Computed values

At the r2SCAN+rVV10 with HSE06 band edges level, Pca21 hafnium oxide (110) on top of R-3c alumina(01-12) shows a valence band offset of the film with respect to the substrate of 0.288 eV and a conduction band offset of the film with respect to the substrate of -1.87 eV.